Computed values

Within DFT-PBEsol, trigonal Ga6NP2As3 [P3m1, trigonal] is found to have a formation energy of -0.2 eV per atom. hexagonal Pd2Ge [P-62m, hexagonal] (+3% biaxial strain in the (0001) plane) was studied in r²SCAN+SOC, where its volume equals 15 Å³ per atom. Within DFT-PBEsol, monoclinic NbP4 [C2/c, monoclinic] is found to have a volume of 17 Å³ per atom. Hf2GaN [P63/mmc] was studied in r²SCAN+D3(BJ)-ATM, where its density of states within about 0.2 eV of the Fermi level equals 0.276 states/eV per atom. Within DFT-PBEsol, NbZr2C [Cmcm] is found to have a lowest optical phonon at the zone centre (negative if imaginary) of 52.54 cm⁻¹. Within HSEsol, tetragonal Sr8CoIrAu2 [I4/mmm, tetragonal] (remark: doubtful: the run may have ended in a false, metastable or unconverged electronic or spin state) is found to have a density of states within about 0.4 eV of the Fermi level of 0.517 states/eV per atom, a spin polarisation near the Fermi level of -0.07 % and an energy of mixing from Sr4IrAu and Sr4CoAu in the P4/mmm structure of 15.05 meV/atom. Within rev-vdW-DF2, orthorhombic Mg5Cu3 [Cmmm, orthorhombic] is found to have a density of states within about 0.2 eV of the Fermi level of 0.298 states/eV per atom. orthorhombic LuAgOS [Cmme, orthorhombic] (on the lattice of LuAuOS) was studied in AM05, where its theoretical band gap equals 1.3 eV. Within DFT (LDA), monoclinic MoV2N [C2/m, monoclinic] (remark: doubtful: it includes the strain energy of another functional's geometry) is found to have a formation energy of -0.8 eV per atom. Within DFT-PBEsol, tetragonal CaZr2Ir2 [I4/mmm, tetragonal] (-3% biaxial strain in the (001) plane) is found to have a theoretical band gap of 0.0 eV. tetragonal Nb5Mo3 [P4/mmm, tetragonal] (-2% biaxial strain in the (100) plane) was studied in DFT-PBEsol, where its density of states within about 0.2 eV of the Fermi level equals 0.716 states/eV per atom, its energy relative to the unstrained cell equals 18.16 meV/atom and its mean in-plane stress, positive in tension equals -8.707 GPa. Within DFT-PBEsol, triclinic Cs3KAg4O4 [P1, triclinic] is found to have a shear modulus (Hill average) of 6.24 GPa, a Young's modulus (Hill average) of 17.13 GPa, a Poisson's ratio (Hill average) of 0.373, a longitudinal speed of sound in a polycrystal of 2.591 km/s and a transverse speed of sound in a polycrystal of 1.167 km/s. Within optB88-vdW, monoclinic Ga2AlP2As [Cm, monoclinic] (remark: doubtful: it includes the strain energy of another functional's geometry) is found to have a formation energy of -0.5 eV per atom. orthorhombic Cd2HgSSe2 [Cmc2_1, orthorhombic] was studied in PET-MAD-S 1.6 (machine-learned potential), where its volume equals 28 Å³ per atom. trigonal KRhSe2 [P-3m1, trigonal] was studied in r²SCAN+D3(BJ)-ATM, where its formation energy equals -0.9 eV per atom. Within DFT-HSE06, Pd2PtIn3 [P-3m1] is found to have a theoretical band gap of 0.0 eV.